## LiFeVO4 [Imma]
r²SCAN results
net magnetization: 0.57 μB per atom

## cubic Mn₂VHf [Fm3̄m, no. 225]
GGA-PBEsol results
remark: the magnetic order is undecided
maximum local moment m_max: 0.50 μ_B
spontaneous magnetization: 0.11 T
abs((N_↑ − N_↓)/(N_↑ + N_↓)) at EF: 24 %

## cubic BeMn₃ [Pm3̄n, no. 223]
GGA-PBE results
net magnetization: 0.00 μB per atom

## monoclinic CuLiO₂ [P2₁/c, no. 14]
HSEsol results
calculated smallest valence-to-conduction band separation at the same k-point: 2.76 eV
density ρ: 4.85 g/cm^3
energy above the convex hull of competing phases: 11 meV atom⁻¹